First-principles data

With rev-vdW-DF2, we obtain for the formation of CHOH* and O* from HCOOH* on the Ir(111) slab with EtCp preadsorbed at a surface density of 1.9 nm⁻² (cell cross-section 1.61 nm^2) (remark: this method missed its lab check on clean surfaces' barriers; any barrier to entering the layer is left out) an energy of the activated complex relative to the reactant in the gas phase of 0.19 eV.